First-principles data

- gaseous IrCl(PF3), name: chloro(trifluorophosphine)iridium: G0W0@ωB97X-D3(BJ)//ωB97X-D3(BJ) (remark: not checked against measurements) ionization energy of occupied level 7, counted from the highest, degenerate levels grouped 11.9 eV, ionization energy of occupied level 8, counted from the highest, degenerate levels grouped 12.0 eV, ionization energy of occupied level 9, counted from the highest, degenerate levels grouped 12.4 eV, ionization energy of occupied level 10, counted from the highest, degenerate levels grouped 15.3 eV, ionization energy of occupied level 11, counted from the highest, degenerate levels grouped 16.5 eV, ionization energy of occupied level 12, counted from the highest, degenerate levels grouped 16.9 eV
- gaseous Mo(C6H6)(CO)3, name: (benzene)tricarbonylmolybdenum: G0W0@ωB97X-D3(BJ)//ωB97X-D3(BJ) (remark: not checked against measurements) ionization energy of occupied level 7, counted from the highest, degenerate levels grouped 15.0 eV, ionization energy of occupied level 8, counted from the highest, degenerate levels grouped 15.7 eV, ionization energy of occupied level 9, counted from the highest, degenerate levels grouped 15.8 eV, ionization energy of occupied level 10, counted from the highest, degenerate levels grouped 16.8 eV, ionization energy of occupied level 11, counted from the highest, degenerate levels grouped 17.7 eV, ionization energy of occupied level 12, counted from the highest, degenerate levels grouped 18.0 eV
- gaseous CoF3, name: cobalt trifluoride: G0W0@ωB97X-D3(BJ)//ωB97X-D3(BJ) (remark: not checked against measurements) ionization energy of occupied level 7, counted from the highest, degenerate levels grouped 15.5 eV, ionization energy of occupied level 8, counted from the highest, degenerate levels grouped 16.0 eV, ionization energy of occupied level 9, counted from the highest, degenerate levels grouped 16.3 eV, ionization energy of occupied level 10, counted from the highest, degenerate levels grouped 16.6 eV, ionization energy of occupied level 11, counted from the highest, degenerate levels grouped 17.1 eV, ionization energy of occupied level 12, counted from the highest, degenerate levels grouped 18.6 eV
- gaseous IrO2F, name: fluorodioxoiridium: G0W0@ωB97X-D3(BJ)//ωB97X-D3(BJ) (remark: not checked against measurements) ionization energy of occupied level 7, counted from the highest, degenerate levels grouped 16.4 eV, ionization energy of occupied level 8, counted from the highest, degenerate levels grouped 16.8 eV, ionization energy of occupied level 9, counted from the highest, degenerate levels grouped 17.5 eV, ionization energy of occupied level 10, counted from the highest, degenerate levels grouped 17.8 eV, ionization energy of occupied level 11, counted from the highest, degenerate levels grouped 30.3 eV, ionization energy of occupied level 12, counted from the highest, degenerate levels grouped 31.6 eV
- gaseous TaCl4(NHtBu), name: (tert-butylamido)tetrachlorotantalum: G0W0@ωB97X-D3(BJ)//ωB97X-D3(BJ) (remark: not checked against measurements) ionization energy of occupied level 7, counted from the highest, degenerate levels grouped 12.9 eV, ionization energy of occupied level 8, counted from the highest, degenerate levels grouped 12.9 eV, ionization energy of occupied level 9, counted from the highest, degenerate levels grouped 13.3 eV, ionization energy of occupied level 10, counted from the highest, degenerate levels grouped 13.5 eV, ionization energy of occupied level 11, counted from the highest, degenerate levels grouped 13.5 eV, ionization energy of occupied level 12, counted from the highest, degenerate levels grouped 13.7 eV
- gaseous SiMe2(nBu), name: butyldimethylsilicon: G0W0@ωB97X-D3(BJ)//ωB97X-D3(BJ) (remark: not checked against measurements) ionization energy of occupied level 7, counted from the highest, degenerate levels grouped 13.0 eV, ionization energy of occupied level 8, counted from the highest, degenerate levels grouped 13.7 eV, ionization energy of occupied level 9, counted from the highest, degenerate levels grouped 14.0 eV, ionization energy of occupied level 10, counted from the highest, degenerate levels grouped 14.3 eV, ionization energy of occupied level 11, counted from the highest, degenerate levels grouped 14.8 eV, ionization energy of occupied level 12, counted from the highest, degenerate levels grouped 15.0 eV
- gaseous IrCl(CO)2, name: dicarbonylchloroiridium: G0W0@ωB97X-D3(BJ)//ωB97X-D3(BJ) (remark: not checked against measurements) ionization energy of occupied level 7, counted from the highest, degenerate levels grouped 13.6 eV, ionization energy of occupied level 8, counted from the highest, degenerate levels grouped 16.4 eV, ionization energy of occupied level 9, counted from the highest, degenerate levels grouped 16.9 eV, ionization energy of occupied level 10, counted from the highest, degenerate levels grouped 17.6 eV, ionization energy of occupied level 11, counted from the highest, degenerate levels grouped 19.8 eV, ionization energy of occupied level 12, counted from the highest, degenerate levels grouped 20.4 eV
- gaseous ZrCp(OH), name: (cyclopentadienyl)(hydroxo)zirconium: G0W0@ωB97X-D3(BJ)//ωB97X-D3(BJ) (remark: not checked against measurements) ionization energy of occupied level 7, counted from the highest, degenerate levels grouped 13.8 eV, ionization energy of occupied level 8, counted from the highest, degenerate levels grouped 15.9 eV, ionization energy of occupied level 9, counted from the highest, degenerate levels grouped 17.6 eV, ionization energy of occupied level 10, counted from the highest, degenerate levels grouped 18.0 eV, ionization energy of occupied level 11, counted from the highest, degenerate levels grouped 22.5 eV, ionization energy of occupied level 12, counted from the highest, degenerate levels grouped 26.8 eV
- gaseous Cu(acac)(NH3), name: (acetylacetonato)(ammine)copper: G0W0@ωB97X-D3(BJ)//ωB97X-D3(BJ) (remark: not checked against measurements) ionization energy of occupied level 7, counted from the highest, degenerate levels grouped 11.7 eV, ionization energy of occupied level 8, counted from the highest, degenerate levels grouped 12.3 eV, ionization energy of occupied level 9, counted from the highest, degenerate levels grouped 13.0 eV, ionization energy of occupied level 10, counted from the highest, degenerate levels grouped 13.0 eV, ionization energy of occupied level 11, counted from the highest, degenerate levels grouped 13.7 eV, ionization energy of occupied level 12, counted from the highest, degenerate levels grouped 13.8 eV
- gaseous MoO2Cl2(py), name: dichlorodioxo(pyridine)molybdenum: G0W0@ωB97X-D3(BJ)//ωB97X-D3(BJ) (remark: not checked against measurements) ionization energy of occupied level 7, counted from the highest, degenerate levels grouped 11.8 eV, ionization energy of occupied level 8, counted from the highest, degenerate levels grouped 12.3 eV, ionization energy of occupied level 9, counted from the highest, degenerate levels grouped 13.1 eV, ionization energy of occupied level 10, counted from the highest, degenerate levels grouped 13.3 eV, ionization energy of occupied level 11, counted from the highest, degenerate levels grouped 13.7 eV, ionization energy of occupied level 12, counted from the highest, degenerate levels grouped 13.9 eV
- gaseous Ti(OiPr)4, name: tetraisopropoxotitanium (TTIP): G0W0@ωB97X-D3(BJ)//ωB97X-D3(BJ) (remark: not checked against measurements) ionization energy of occupied level 7, counted from the highest, degenerate levels grouped 12.8 eV, ionization energy of occupied level 8, counted from the highest, degenerate levels grouped 13.3 eV, ionization energy of occupied level 9, counted from the highest, degenerate levels grouped 13.6 eV, ionization energy of occupied level 10, counted from the highest, degenerate levels grouped 13.6 eV, ionization energy of occupied level 11, counted from the highest, degenerate levels grouped 13.6 eV, ionization energy of occupied level 12, counted from the highest, degenerate levels grouped 13.9 eV
- gaseous Mn(MeCp)(CO), name: carbonyl(methylcyclopentadienyl)manganese: G0W0@ωB97X-D3(BJ)//ωB97X-D3(BJ) (remark: not checked against measurements) ionization energy of occupied level 7, counted from the highest, degenerate levels grouped 10.0 eV, ionization energy of occupied level 8, counted from the highest, degenerate levels grouped 10.5 eV, ionization energy of occupied level 9, counted from the highest, degenerate levels grouped 10.8 eV, ionization energy of occupied level 10, counted from the highest, degenerate levels grouped 12.5 eV, ionization energy of occupied level 11, counted from the highest, degenerate levels grouped 12.8 eV, ionization energy of occupied level 12, counted from the highest, degenerate levels grouped 13.0 eV
- gaseous RhF(NH2), name: amidofluororhodium: G0W0@ωB97X-D3(BJ)//ωB97X-D3(BJ) (remark: not checked against measurements; a ground state's spin is unsure) ionization energy of occupied level 7, counted from the highest, degenerate levels grouped 12.2 eV, ionization energy of occupied level 8, counted from the highest, degenerate levels grouped 13.0 eV, ionization energy of occupied level 9, counted from the highest, degenerate levels grouped 13.4 eV, ionization energy of occupied level 10, counted from the highest, degenerate levels grouped 14.2 eV, ionization energy of occupied level 11, counted from the highest, degenerate levels grouped 14.2 eV, ionization energy of occupied level 12, counted from the highest, degenerate levels grouped 15.3 eV
- gaseous PH(OH), name: hydrido(hydroxo)phosphorus: G0W0@ωB97X-D3(BJ)//ωB97X-D3(BJ) (remark: not checked against measurements) ionization energy of occupied level 7, counted from the highest, degenerate levels grouped 16.3 eV, ionization energy of occupied level 8, counted from the highest, degenerate levels grouped 16.7 eV, ionization energy of occupied level 9, counted from the highest, degenerate levels grouped 20.5 eV, ionization energy of occupied level 10, counted from the highest, degenerate levels grouped 21.0 eV, ionization energy of occupied level 11, counted from the highest, degenerate levels grouped 32.3 eV
- gaseous GeH2(vinyl), name: dihydrido(vinyl)germanium: G0W0@ωB97X-D3(BJ)//ωB97X-D3(BJ) (remark: not checked against measurements) ionization energy of occupied level 7, counted from the highest, degenerate levels grouped 14.3 eV, ionization energy of occupied level 8, counted from the highest, degenerate levels grouped 15.7 eV, ionization energy of occupied level 9, counted from the highest, degenerate levels grouped 17.3 eV, ionization energy of occupied level 10, counted from the highest, degenerate levels grouped 17.8 eV, ionization energy of occupied level 11, counted from the highest, degenerate levels grouped 19.4 eV, ionization energy of occupied level 12, counted from the highest, degenerate levels grouped 19.6 eV
- gaseous WMe6, name: hexamethyltungsten: G0W0@ωB97X-D3(BJ)//ωB97X-D3(BJ) (remark: not checked against measurements) ionization energy of occupied level 7, counted from the highest, degenerate levels grouped 13.9 eV, ionization energy of occupied level 8, counted from the highest, degenerate levels grouped 14.6 eV, ionization energy of occupied level 9, counted from the highest, degenerate levels grouped 15.2 eV, ionization energy of occupied level 10, counted from the highest, degenerate levels grouped 21.0 eV, ionization energy of occupied level 11, counted from the highest, degenerate levels grouped 21.7 eV, ionization energy of occupied level 12, counted from the highest, degenerate levels grouped 22.5 eV